DFT results

| crystal | symmetry | theory | result |
|---|---|---|---|
| ZnNi6Ge | P-6m2, No. 187 | DFT (r2SCAN) | average DOS within approximately ±0.2 eV of the Fermi level 0.872 states/eV per atom; spin polarization near the Fermi level -60.82 %; largest local magnetic moment (spin contribution) 0.315 μ_B |
| PdHf4 | I4/mmm, No. 139 | DFT (r2SCAN) | density 13.26 g/cc; average nearest-neighbor distance 2.954 Å; lattice constant a 3.206 Å; lattice constant c 19.98 Å; average nearest-neighbor distance at the 14-coordinate Hf site 3.244 Å |